compound  functional  remark  hopping diffusion barrier in the easiest direction [eV]
one Ta atom adsorbed on the Pt(111) slab with an applied equibiaxial tensile strain of 3%  PBEsol  not checked against measurements  0.435
a single Mo adatom on monolayer 1T-SnS2  rev-vdW-DF2  the same calculation in r2SCAN+rVV10 missed its lab check on barriers  1.362